Simulation summary

We ran r²SCAN on monoclinic V$_{3}$Mo$_{8}$ (space group C2/m, No. 12) and found that its lattice constant a is 9.824 Å, its lattice constant b is 3.105 Å and its lattice constant c is 11.16 Å.
We ran HSE on the hexagonal Ti$_{2}$VC (11$\bar{2}$0) surface (space group P6$_{3}$/mmc, No. 194) (4.4 Å film) and found that its calculated band gap is 0.0 eV.
We ran vdW-DF2 on the Ti$_{Cu}$ defect in chalcopyrite CuGaSe$_{2}$ (1 in 8) (remark: doubtful: the moment doesn't fit the electron count, so bands are partly filled on this k-mesh) and found that its calculated widest gap near the Fermi level is 0.255 eV and its calculated gap between filled and empty levels is 0.000 eV. In the lab, undoped CuGaSe2 (chalcopyrite, I-42d) shows a band gap of 1.68 eV (300 K).
When tetragonal TaMnPt$_{2}$ (space group I4/mmm, No. 139) is calculated with DFT-LDA, the calculated band gap is 0.0 eV.
When orthorhombic Ag$_{2}$SnSeTe$_{2}$ (space group Cmc2$_{1}$, No. 36) is calculated with DFT-LDA (remark: doubtful: it includes the strain energy of another functional's geometry), the formation energy is 0.0 eV/atom.
When Co7PdMn4Ga4 (space group Amm2) (middle pair) is calculated with PET-OMat-S (machine-learned potential), the interaction energy of the pair (negative for attraction) is -0.054 eV.
When monoclinic Zr$_{2}$PtGe (space group P2$_{1}$/m, No. 11) is calculated with MACE-MPA-0 (machine-learned potential), the shear modulus (Hill average) is 51.42 GPa, the Young's modulus (Hill average) is 136.2 GPa, the Poisson's ratio (Hill average) is 0.324, the longitudinal speed of sound in a polycrystal is 4.561 km/s, the transverse speed of sound in a polycrystal is 2.328 km/s and the elastic Debye temperature is 287.5 K.
We ran TASK on a (11$\bar{2}$0)-cut slab of Mg$_{2}$YAs$_{2}$ (about 11 Å thick (on the ordered crystal's own axes)) and found that its density of states within about 0.2 eV of the Fermi level is 0.419 states/eV per atom.
We ran GGA-PBEsol on Cd2SnSe4 (space group I-4) and found that its mean electron effective mass is 0.08 m_e.
When the V$_{Sn}^{×}$ defect (site 1 of 3) in tetragonal Sn$_{3}$Ge$_{2}$ (space group I$\bar{4}$m2, No. 119) (30-atom cell) is calculated with r²SCAN, the mean outward shift of the defect site's first shell of neighbours is -0.375 Å and the largest shift of a host atom is 0.525 Å.
We ran r2SCAN+rVV10 on the Fe$_{Ir}^{×}$ defect in tetragonal Hf$_{2}$FeIr (space group P4/mmm, No. 123) (32-atom cell) and found that its density of states within about 0.4 eV of the Fermi level is 0.556 states/eV per atom, its spin polarisation near the Fermi level is 16.59 % and its largest spin moment on one atom is 1.577 μB.
We ran r²SCAN on the Cd$_{Ga}$ defect in tetragonal Pt$_{5}$GaP (space group P4/mmm, No. 123) (1 in 4) and found that its substitution energy is 0.4 eV.
When monoclinic Al₂SeSTe (space group Cc) is calculated with WC (remark: doubtful: it includes the strain energy of another functional's geometry), the formation energy is -0.8 eV/atom.
We ran HSE on the orthorhombic TiTaMo$_{2}$ (110) surface (space group Cmcm, No. 63) (10.3 Å film) (remark: doubtful: it includes the strain energy of another functional's geometry) and found that its surface energy is 3.0 J/m2.
We ran r²SCAN on Pb substituting for Zr in Zr3N2 (space group R-3c) (16.7% Pb) and found that its lattice constant c is 15.96 Å, its mean distance from the doped site to its 4 nearest neighbours is 2.762 Å and its change in volume per atom is 6.528 %.
We ran r²SCAN on cubic MnCoSb (space group Fm$\bar{3}$m, No. 225) and found that its density of states within about 0.4 eV of the Fermi level is 0.411 states/eV per atom, its spin polarisation near the Fermi level is 18.53 % and its largest spin moment on one atom is 3.969 μB.